Calculated properties

1. K2SmPuTe4 [P2/m]: r2SCAN+rVV10 shifted to the HSE06 gap refractive index at long wavelengths 2.44, electronic permittivity 5.94, refractive index at 589 nm 2.74, birefringence at long wavelengths 0.217, birefringence at 589 nm 0.485, onset of direct absorption at 1 per μm 1.99 eV
2. strontium gallium arsenide (SrGa2As2) [P2/m]: r2SCAN shifted to the HSE06 gap refractive index at long wavelengths 3.37, electronic permittivity 11.3, refractive index at 589 nm 4.07, birefringence at long wavelengths 0.069, birefringence at 589 nm 0.216, onset of direct absorption at 1 per μm 1.20 eV
3. BaPd(SO4)2 [C2/m]: r2SCAN shifted to the HSE06 gap refractive index at long wavelengths 1.68, electronic permittivity 2.82, refractive index at 589 nm 1.70, birefringence at long wavelengths 0.142, birefringence at 589 nm 0.163, Abbe number 36
4. C11H11IN2O2 [P-1]: r2SCAN+rVV10 shifted to the HSE06 gap refractive index at long wavelengths 1.94, electronic permittivity 3.76, refractive index at 589 nm 2.12, birefringence at long wavelengths 0.744, birefringence at 589 nm 1.091, onset of direct absorption at 1 per μm 2.74 eV
5. Ruddlesden-Popper Ba2SnO4 [I4/mmm]: r2SCAN shifted to the HSE06 gap refractive index at long wavelengths 1.94, electronic permittivity 3.78, refractive index at 589 nm 1.98, birefringence at long wavelengths 0.039, birefringence at 589 nm 0.043, Abbe number 36
6. europium tungsten oxide (Eu2W3O12) [C2/c]: r2SCAN shifted to the HSE06 gap refractive index at long wavelengths 1.98, electronic permittivity 3.90, refractive index at 589 nm 2.03, birefringence at long wavelengths 0.063, birefringence at 589 nm 0.077, Abbe number 22
7. sodium thallium indium bromide (Na2Tl3InBr6) [C2/m]: r2SCAN+rVV10 shifted to the HSE06 gap refractive index at long wavelengths 2.12, electronic permittivity 4.50, refractive index at 589 nm 2.26, birefringence at long wavelengths 0.033, birefringence at 589 nm 0.044, onset of direct absorption at 1 per μm 2.55 eV
8. Tl2CaCeS4 [P2/m]: r2SCAN+rVV10 shifted to the HSE06 gap refractive index at long wavelengths 2.62, electronic permittivity 6.87, refractive index at 589 nm 3.00, birefringence at long wavelengths 0.177, birefringence at 589 nm 0.313, onset of direct absorption at 1 per μm 1.95 eV
9. Sr(NH3)2I2 [C2/m]: r2SCAN+rVV10 shifted to the HSE06 gap refractive index at long wavelengths 1.69, electronic permittivity 2.87, refractive index at 589 nm 1.73, birefringence at long wavelengths 0.088, birefringence at 589 nm 0.096, Abbe number 29
10. Zn3Al2S6 [R3]: r2SCAN shifted to the HSE06 gap refractive index at long wavelengths 2.21, electronic permittivity 4.89, refractive index at 589 nm 2.29, birefringence at long wavelengths 0.022, birefringence at 589 nm 0.024, Abbe number 22
11. vanadium oxide (VO2) [Imm2]: r2SCAN+U shifted to the HSE06 gap refractive index at long wavelengths 2.96, electronic permittivity 8.74, refractive index at 589 nm 4.32, birefringence at long wavelengths 0.806, birefringence at 589 nm 2.524, onset of direct absorption at 1 per μm 1.73 eV [measured: VO2 (P21/c): refractive index = 2.76 (at 3400 nm), electronic permittivity = 9.7]
12. Sr2AlSbS5 [Cmc2_1]: r2SCAN shifted to the HSE06 gap refractive index at long wavelengths 2.52, electronic permittivity 6.34, refractive index at 589 nm 2.74, birefringence at long wavelengths 0.168, birefringence at 589 nm 0.254, onset of direct absorption at 1 per μm 2.54 eV
13. C8H6Cl2Cu2N4 [P21/c]: r2SCAN+rVV10 shifted to the HSE06 gap refractive index at long wavelengths 2.33, electronic permittivity 5.41, refractive index at 589 nm 2.18, birefringence at long wavelengths 0.782, birefringence at 589 nm 0.497, onset of direct absorption at 1 per μm 1.78 eV
14. AgMnAs2O7 [C2]: r2SCAN+U shifted to the HSE06 gap refractive index at long wavelengths 2.16, electronic permittivity 4.65, refractive index at 589 nm 2.10, birefringence at long wavelengths 0.291, birefringence at 589 nm 0.276, onset of direct absorption at 1 per μm 1.88 eV
15. Na2TeBr6 [R-3]: r2SCAN shifted to the HSE06 gap + SOC refractive index at long wavelengths 2.22, electronic permittivity 4.93, refractive index at 589 nm 2.44, birefringence at long wavelengths 0.006, birefringence at 589 nm 0.015, Abbe number 5.7
16. calcium zinc fluoride (CaZnF4) [P2_1/c]: r2SCAN shifted to the HSE06 gap refractive index at long wavelengths 1.49, electronic permittivity 2.21, refractive index at 589 nm 1.49, birefringence at long wavelengths 0.009, birefringence at 589 nm 0.009, Abbe number 96 [measured: CaZnF4 (I41/a): refractive index = 1.455 (at 589 nm, least principal value)]
17. cubic Ag3PO4: r2SCAN shifted to the HSE06 gap refractive index at long wavelengths 1.95, electronic permittivity 3.80, refractive index at 589 nm 2.01, onset of direct absorption at 1 per μm 3.00 eV, calculated onset above band gap 1.23 eV, onset of direct absorption at 10 per μm 5.00 eV [measured: refractive index = 1.975 (cubic H2_1, at 589 nm)]
18. FrTa(AsO4)2 [C2/m]: r2SCAN shifted to the HSE06 gap refractive index at long wavelengths 1.72, electronic permittivity 2.96, refractive index at 589 nm 1.75, birefringence at long wavelengths 0.031, birefringence at 589 nm 0.032, Abbe number 38
19. MgMnF4 [Cm]: r2SCAN+U shifted to the HSE06 gap refractive index at long wavelengths 1.47, electronic permittivity 2.15, refractive index at 589 nm 1.47, birefringence at long wavelengths 0.009, birefringence at 589 nm 0.009, Abbe number 87 [measured: MgMnF4 (phase not stated): refractive index = 1.42 (at 589 nm, middle principal value)]
20. rubidium lead fluoride (Rb2PbF4) [Pbam]: r2SCAN shifted to the HSE06 gap refractive index at long wavelengths 1.56, electronic permittivity 2.45, refractive index at 589 nm 1.58, birefringence at long wavelengths 0.020, birefringence at 589 nm 0.021, Abbe number 42
21. Cs2SbH [Pnma]: r2SCAN+rVV10 shifted to the HSE06 gap refractive index at long wavelengths 2.02, electronic permittivity 4.07, refractive index at 589 nm 2.40, birefringence at long wavelengths 0.054, birefringence at 589 nm 0.161, onset of direct absorption at 1 per μm 2.11 eV
22. sodium strontium chloride (Na2Sr3Cl8) [C2/m]: r2SCAN+rVV10 shifted to the HSE06 gap refractive index at long wavelengths 1.59, electronic permittivity 2.53, refractive index at 589 nm 1.61, birefringence at long wavelengths 0.019, birefringence at 589 nm 0.020, Abbe number 47
23. AcRhTeO6 [P312]: r2SCAN shifted to the HSE06 gap refractive index at long wavelengths 2.03, electronic permittivity 4.10, refractive index at 589 nm 2.07, birefringence at long wavelengths 0.116, birefringence at 589 nm 0.136, Abbe number 28
24. CdTe [P63/m]: r2SCAN+rVV10 shifted to the HSE06 gap refractive index at long wavelengths 2.44, electronic permittivity 5.95, refractive index at 589 nm 2.81, birefringence at long wavelengths 0.038, birefringence at 589 nm 0.030, onset of direct absorption at 1 per μm 1.82 eV [measured: CdTe (F-43m): refractive index = 2.6 (approximate); CdTe (sphalerite, F-43m): electronic permittivity = 7.21]